DFT results

Within PBEsol, Ag3 Ni3 Sn2 in Pm, monoclinic is found to have an average nearest-neighbor distance at the 12-coordinate Ag site of 2.851 Å.